First-principles data

| crystal | space group | case | theory | aluminum vacancy energy E_vac with the random-phase approximation (RPA) correction [eV] |
|---|---|---|---|---|
| gahnite (Al2ZnO4) | - | neutral V_Al defect | r2SCAN with the RPA's correction | 13.97 |
| Sr-Ir-Al compound SrIr2Al5 | Immm, orthorhombic | neutral V_Al defect | r2SCAN with the RPA's correction | 2.46 |
| indium aluminum nitride InAlN2 | Pna21, orthorhombic | neutral V_Al defect | r2SCAN with the RPA's correction | 10.39 |